Calculated properties

| Compound | Case | Theory | Remark | Result |
|---|---|---|---|---|
| an isolated pair of neutral Ne and Ru atoms | lowest electronic state found, relative to the separate atoms | scalar-relativistic Hartree-Fock | not checked against measurements | potential energy of interaction with the atoms 1.1 Å apart 47.37 eV; potential energy of interaction with the atoms 1.2 Å apart 31.45 eV; potential energy of interaction with the atoms 1.3 Å apart 21.15 eV; potential energy of interaction with the atoms 1.4 Å apart 14.24 eV; potential energy of interaction with the atoms 1.5 Å apart 9.688 eV; potential energy of interaction with the atoms 1.6 Å apart 6.601 eV |
| single gas-phase pair of neutral Be and S atoms | most stable electronic state found, E = 0 for the dissociated atoms | scalar-relativistic LDA | not checked against measurements | potential energy of interaction with the atoms 0.07 Å apart 8347.2 eV; potential energy of interaction with the atoms 0.1 Å apart 4967.6 eV; potential energy of interaction with the atoms 0.125 Å apart 3497.1 eV; potential energy of interaction with the atoms 0.15 Å apart 2590.2 eV; potential energy of interaction with the atoms 0.2 Å apart 1580.3 eV; potential energy of interaction with the atoms 0.25 Å apart 1051.0 eV |